{"formula": "orthorhombic TiNbMo", "sg": "No. 42", "xc": "r2SCAN meta-GGA", "ε″ (interband, 0.5 eV)": 122, "ε″ (interband, 0.75 eV)": 80, "ε″ (interband, 1 eV)": 52, "ε″ (interband, 1.25 eV)": 32, "ε″ (interband, 1.5 eV)": 27, "ε″ (interband, 2 eV)": 23}
{"formula": "orthorhombic Y2Rh2Cu", "sg": "No. 71", "xc": "r2SCAN meta-GGA", "ε″ (interband, 3 eV)": 14, "ε″ (interband, 5 eV)": 6.7}